DFT results

crystal  space group  system  theory  remark  result
Pd3Hf5 (110)  No. 123  t_film = 4.6 Å  r²SCAN  -  calculated band gap Eg 0.00 eV
CuMo (110)  No. 123  t_film = 3.6 Å  r²SCAN  -  average DOS within approximately ±0.2 eV of the Fermi level 0.601 states/eV per atom
dirubidium tetrachlorochromate (100)  No. 139  t_film = 9.9 Å  TM  -  average DOS within approximately ±0.2 eV of the Fermi level 0.156 states/eV per atom; spin polarization P close to the Fermi level 100 %; highest spin moment of any atom 3.803 μB
Ag8VTi5  No. 65  -  r²SCAN  not the ground state; doubtful: the cell and its end members may not have kept one structure  ΔH_mix relative to Ti3Ag4 (I4/mmm) and V3Ag4 (I4/mmm) 13.24 meV atom⁻¹
PtSnNbS6  No. 156  -  rev-vdW-DF2  -  average DOS within approximately ±0.4 eV of the Fermi level 0.231 states/eV per atom
CoIrLaP2  No. 119  -  r²SCAN  -  a 3.798 angstrom; c-axis length 11.82 angstrom
GaCu2Mn (110)  No. 225  t_film = 6.2 Å  GGA-PBEsol  -  E_vac − EF 4.66 eV
SnPb4SeTe4 (11-20)  No. 166  t_film = 4.5 Å  HSE  -  CBM depth below vacuum 3.34 eV
NbHfCS  No. 187  -  GGA-PBEsol  -  C33 356.6 GPa; C44 156.6 GPa; Voigt-Reuss-Hill Poisson ratio ν_VRH 0.239; polycrystalline longitudinal sound velocity 6.318 km/s; aggregate shear-wave velocity VS 3.702 km/s; Debye temperature ΘD from the average sound velocity 508.5 K
Ca4InSb  P4/mmm  Sn substituting for Sb, 1 in 4  r²SCAN  -  a 5.336 angstrom; c-axis length 7.592 angstrom; mean distance between the dopant and its 8 nearest neighbours 3.247 angstrom; relative change in volume per atom 0.546 %
Al3Ag4  No. 146  -  GGA-PBEsol  -  incompressibility 107 GPa
FeB-type zirconium monogermanide  -  Hf substituting for Zr, 1-in-16 replacement  r²SCAN  -  a 7.102 angstrom; unit-cell edge length b 3.907 angstrom; c-axis length 5.409 angstrom; mean distance between the dopant and its 7 nearest neighbours 2.827 angstrom; relative change in volume per atom -0.227 %